The reaction Hf(OCH3)3* + F* → Hf vacancy + HfF(OCH3)3(g) at a top Hf atom (originally bonded to 6 F) on (100) surface of HfF4 (1.52 nm² supercell) was studied in RPBE//r²SCAN+rVV10 (remark: not checked against measurements; a state may be metastable), where its energy change on desorption of the etch product equals 0.66 eV.

The reaction GaCl3* → Ga vacancy + GaCl3(g) at a top Ga atom (originally bonded to 3 F and 2 O) on fluorinated β-Ga2O3(010), with 11.6 F per nm² (1.37 nm² cell) was studied in RPBE//r²SCAN+rVV10 (remark: not checked against measurements; a state may be metastable; the surface is metastable, as it has a lower form), where its energy change on desorption of the etch product equals 1.46 eV.

The reaction Al(C2H5)2* + F* → Al vacancy + AlF(C2H5)2(g) at a top Al atom (originally bonded to 3 F and 3 O) on fluorinated α-Al2O3(0001), with 10.2 F per nm² (in a rebuilt form of the surface, 1.37 nm² cell) was studied in HSE06-D3(BJ)//r²SCAN+rVV10 (remark: not checked against measurements; a state may be metastable; the starting site has a lower form; the surface has many rebuilt forms, and lower ones may exist), where its energy change on desorption of the etch product equals 3.71 eV.

Within ωB97M-V//r²SCAN+rVV10, the reaction Zn(THF)2* + 2 F* → Zn vacancy + ZnF2(THF)2(g) at a top Zn atom (originally bonded to 4 F and 1 O) on fluorinated wurtzite ZnO (10-10) surface with an F coverage of 11.9 nm⁻² (1.34 nm² supercell) (remark: not checked against measurements; the surface is metastable, as it has a lower form) is found to have an energy change on desorption of the etch product of 3.30 eV.

Within HSE06-D3(BJ)//r²SCAN+rVV10, the reaction Hf(SCH3)2* + 2 F* → Hf vacancy + HfF2(SCH3)2(g) at a top Hf atom (originally bonded to 6 F) on (100) surface of HfF4 (1.52 nm² supercell) (remark: not checked against measurements; a state may be metastable) is found to have an energy change on desorption of the etch product of 3.83 eV.

The reaction Ga(acac)2* + F* → Ga vacancy + GaF(acac)2(g) at a top Ga atom (originally bonded to 5 F) on amorphous GaF3 (1.39 nm² cell) was studied in HSE06-D3(BJ)//r²SCAN+rVV10 (remark: not checked against measurements; a state may be metastable; one site of one small amorphous model), where its energy change on desorption of the etch product equals 2.83 eV.

Within HSE06-D3(BJ)//r²SCAN+rVV10, the reaction HfCl4* → Hf vacancy + HfCl4(g) at a top Hf atom (originally bonded to 6 F) on HfOF2 in the amorphous phase (1.39 nm² supercell) (remark: not checked against measurements; a state may be metastable; one site of one small amorphous model) is found to have an energy change on desorption of the etch product of 2.19 eV.

Within ωB97M-V//r²SCAN+rVV10, the reaction Ni(HCOO)* + Cl* → Ni vacancy + NiCl(HCOO)(g) at a top Ni atom (originally bonded to 5 Cl) on NiCl2(10-14) (1.44 nm² cell) (remark: not checked against measurements) is found to have an energy change on desorption of the etch product of 3.29 eV.

The reaction La(CH3)3* → La vacancy + La(CH3)3(g) at a top La atom (originally bonded to 9 F) on (0001) surface of LaF3 (1.33 nm² supercell) was studied in rev-vdW-DF2//r²SCAN+rVV10 (remark: not checked against measurements), where its energy change on desorption of the etch product equals 4.44 eV.

Within rev-vdW-DF2//r²SCAN+rVV10, the reaction Ir(acac)* → Ir(acac)(g) at the added Ir atom (originally bonded to 3 Ir) on Ir(111) + adatom (1.59 nm² supercell) (remark: not checked against measurements) is found to have an energy change on desorption of the etch product of 5.28 eV.

Within ωB97M-V//r²SCAN+rVV10, the reaction Ni(HCOO)2* + 2 H* (on O) → Ni vacancy holding 2 H + Ni(HCOO)2(g) at a top Ni atom (originally bonded to 5 O) on clean NiO(100) slab (1.38 nm² supercell) (remark: not checked against measurements; another spin state is close in energy) is found to have an energy change on desorption of the etch product of 3.21 eV.

Within r²SCAN+rVV10, the reaction CoCl2(PMe3)* → CoCl2(PMe3)(g) at the added Co atom (originally bonded to 3 Co) on Co(0001) + adatom (1.31 nm² supercell) (remark: not checked against measurements; a state may be metastable; another spin state is close in energy) is found to have an energy change on desorption of the etch product of 3.85 eV.

The reaction In(HCOO)* + 2 F* → In vacancy + InF2(HCOO)(g) at a top In atom (originally bonded to 3 O and 3 F) on fluorinated bixbyite In2O3(111), with 3.4 F per nm² (1.78 nm² cell) was studied in r²SCAN+rVV10 (remark: not checked against measurements; a state may be metastable), where its energy change on desorption of the etch product equals 6.05 eV.

Within HSE06-D3(BJ)//r²SCAN+rVV10, the reaction Hf(TMEDA)* + 4 Cl* → Hf vacancy + HfCl4(TMEDA)(g) (TMEDA = tetramethylethylenediamine) at a top Hf atom (originally bonded to 4 O and 3 Cl) on chlorinated m-HfO2(-111) with 9.2 Cl/nm² (1.31 nm² supercell) (remark: not checked against measurements; includes the strain of a crowded layer; may include a rearrangement of the surface) is found to have an energy change on desorption of the etch product of 1.79 eV.

The reaction Mg(tfac)2* + 2 H* (on O) → Mg vacancy holding 2 H + Mg(tfac)2(g) (tfac = trifluoroacetylacetonate) at a top Mg atom (originally bonded to 5 O) on clean MgO(100) slab (1.41 nm² supercell) was studied in rev-vdW-DF2//r²SCAN+rVV10 (remark: not checked against measurements; a state may be metastable; crowded by its periodic images), where its energy change on desorption of the etch product equals 2.33 eV.

Within rev-vdW-DF2//r²SCAN+rVV10, the reaction InI2* + F* → In vacancy + InFI2(g) at a top In atom (originally bonded to 6 F) on (01-12) surface of InF3 (1.17 nm² supercell) (remark: not checked against measurements; a state may be metastable) is found to have an energy change on desorption of the etch product of 3.10 eV.